DFT results

PbInIO6 (space group P312)
functional: r2SCAN
Vzz(Pb): -7.42 ×10²¹ V/m²
asymmetry parameter η of the Pb EFG tensor: 0.00
Vzz(In): 8.19 ×10²¹ V/m²
asymmetry parameter η of the In EFG tensor: 0.00
magnitude of the In quadrupole coupling constant: 153 MHz
highest-frequency In NQR line: 25.5 MHz

SrTiO₃ (space group R3̄, #148)
functional: r2SCAN
Vzz(Sr): 1.02 ×10²¹ V/m²
asymmetry parameter η of the Sr EFG tensor: 0.00
magnitude of the Sr quadrupole coupling constant: 7.49 MHz
highest-frequency Sr NQR line: 1.25 MHz
Vzz(Ti): -0.131 ×10²¹ V/m²
asymmetry parameter η of the Ti EFG tensor: 0.00

ZrMn₂Pt₉ (space group P4/mmm, #123)
functional: r2SCAN
Vzz(Zr): -0.80 ×10²¹ V/m²
asymmetry parameter η of the Zr EFG tensor: 0.00
magnitude of the Zr quadrupole coupling constant: 3.42 MHz
highest-frequency Zr NQR line: 1.03 MHz
Vzz(Mn): 0.03 ×10²¹ V/m²

Mg₅TaPt₆ (space group Cmmm, #65)
functional: r2SCAN
Vzz(Ta): -4.25 ×10²¹ V/m²
asymmetry parameter η of the Ta EFG tensor: 0.53
magnitude of the Ta quadrupole coupling constant: 326 MHz
highest-frequency Ta NQR line: 67.8 MHz